First-principles data

Crystal & System & Method & Remark & Result \\
\hline
bare monoclinic ZrO2(-111) & ordered monolayer of the thiol C12H23F3S (R-SH → RS* + H*, R = 12,12,12-trifluorododecyl, H* on a surface anion) & rev-vdW-DF2 & not checked against measurements; a small difference, which magnifies errors; at one density or more, protons moved, so the layer isn't quite the equation's product & reaction energy per added molecule (on going from 2.25 to 4.51 per nm², negative if favourable) -1.2 eV \\
clean Ta(110) & ordered monolayer of the thiol C11H24S (R-SH → RS* + ½ H2, R = undecyl) & r²SCAN+rVV10 on rev-vdW-DF2 geometries & not checked against measurements; a small difference, which magnifies errors & reaction energy per added molecule (on going from 3.72 to 4.35 per nm², negative if favourable) -3.4 eV; reaction energy per added molecule (on going from 4.35 to 5.21 per nm², negative if favourable) -3.0 eV \\
bare tetragonal SrTiO3(001), TiO2-ended & ordered monolayer of the sulfonic acid C8H18O3S (R-SO3H → RSO3* + H*, R = octyl, H* on a surface anion) & rev-vdW-DF2 & not checked against measurements; a small difference, which magnifies errors & reaction energy per added molecule (on going from 2.20 to 3.30 per nm², negative if favourable) -3.4 eV; reaction energy per added molecule (on going from 3.30 to 4.95 per nm², negative if favourable) -1.3 eV \\